Computed values

Within HSE06, Au2Zn3Ga3 (space group R32) is found to have a ΔE_f of -0.1 eV atom⁻¹. Within PBEsol, InGa6As7 (space group R3) (on the lattice of InGa6P7) (remark: doubtful) is found to have an electron effective mass of 0.06 m_e. Hf4Fe4Cu2Rh2AlIn3 (space group Fmm2) (+1% biaxial strain in the (001) plane, other dimensions held) was studied in HSE06 (remark: doubtful), where its total magnetic moment per atom equals 0.3 μB per atom. MgCd2Hg2Te5 (space group I-4m2) (+1% uniaxial strain along [001]) was studied in HSE06, where its cell parameter a equals 4.614 angstrom, its lattice parameter c equals 32.97 angstrom, its calculated density equals 6.097 g/cc, its mean nearest-neighbor separation equals 2.830 angstrom, its shortest bond length from Te to its first coordination sphere equals 2.802 angstrom and its maximum first-shell Te–neighbour separation r_max equals 2.847 angstrom. HfPdMn (space group I4mm) was studied in r2SCAN (remark: not the ground state), where its calculated density equals 11.11 g/cc, its mean nearest-neighbor separation equals 2.777 angstrom, its cell parameter a equals 3.290 angstrom, its lattice parameter c equals 9.385 angstrom and its average of the 10 shortest interatomic distances from the Mn site equals 2.869 angstrom. Within PBEsol, Mg3Sn3Se2Te4 (space group C2/m) (+2% uniaxial strain along [001]) is found to have a volume of 27 Å^3/atom. Ba2TiSnO6 (space group P4/mmm) (+1.5% uniaxial strain along [001], other dimensions held) was studied in r2SCAN, where its E_strain equals 2.371 meV atom⁻¹ and its σ (uniaxial, tension positive) equals 4.253 GPa. TaPd7 (space group I4/mmm) (+1.5% biaxial strain in the (110) plane) was studied in GFN1-xTB (tight binding), where its volume equals 15 Å^3/atom.